compound; case; method; shortest bond from adsorbate N to surface Ru [Å]; largest change in C-N bond length on adsorption [Å]
NMe3 adsorbed on Ru(0001), with a quarter layer of O in hcp hollows (2×2); molecular adsorbate, areal density 0.99 nm⁻²; r2SCAN+rVV10; 2.41; 0.030